1. TaNbO5 in Pmm2, Mo substituting for Ta (7-fold site), 1 in 4: DFT (PBE) (remark: doubtful) net magnetic moment of the simulation cell (spin only) 0.913 Bohr magnetons, highest spin moment of any atom 0.560 Bohr magnetons